Calculations on SnGeGaSb3Te8 [Pm] (+1.2% uniaxial strain along [010]) with LDA (remark: doubtful) yield a strain energy of 0.634 meV/atom.
With PBEsol, we obtain for Pb2ZrTiO6 (PZT 50/50) [I4/m] (-1.5% biaxial strain in the (001) plane) a strain energy of 5.454 meV/atom and an average of the two in-plane principal stresses (tension taken as positive) of -4.462 GPa.